## CoSi₂(111) grown on Sb₂TeSe₂(0001)
r2SCAN+rVV10 results
closest atomic contact across the interface: 3.00 Å

## PrH₂(111) grown on InGaAs₂(112) [zincblende (110)]
r2SCAN+rVV10 results
closest atomic contact across the interface: 1.78 Å
interface dipole: -1.49 eV